First-principles data

crystal  system  theory  remark  electronic energy difference, doublet minus sextet [eV]
gaseous Mo(CO)2⁺  sextet, cation of: dicarbonylmolybdenum  B2GP-PLYP-D3(BJ)//ωB97X-D3(BJ)  the doublet is spin-contaminated, so the true gap may differ much  0.57